{"compound": "bare NiSi(010), in the setting Pnma, whose b is the shortest axis", "system": "surface Ni atom (bonded to 4 Si, and to 2 C of the adsorbate; 0.1 Å above the adsorbate-free surface's top heavy atom) beside intact adsorbed CoCp2, coverage 0.89 per nm²", "method": "r2SCAN ΔSCF on r2SCAN+rVV10 geometries", "remark": "its lab check passed, but had no case like this; the thin slab distorts; the surface is metastable, as it has a lower form; partly dissociated, with a bond stretched by over 18%; a bond of the surface opens", "ΔE_B(Ni 2p3/2) relative to the substrate line [eV]": -0.77, "Ni 2p3/2 XPS shift due to initial-state effects, measured from the substrate's own peak [eV]": -0.74, "final-state contribution to the Ni 2p3/2 core-level shift relative to the substrate peak [eV]": -0.03}
{"compound": "bare Cu(111)", "system": "Ni atom (in C3NiO3; bonded to 3 C, and to 3 Cu of the surface) of the adsorbed product of the step Ni(CO)4 → Ni(CO)3* + CO*, coverage 1.14 per nm²", "method": "PBEsol ΔSCF on r2SCAN+rVV10 geometries", "remark": "not checked against measurements; the product may have lower forms; less sure for a transition metal in a compound", "XPS chemical shift of Ni 2p3/2 vs. Ni bonded to 4 C in Ni(CO)4(g) (adsorbate-free surface work function added) [eV]": -2.74}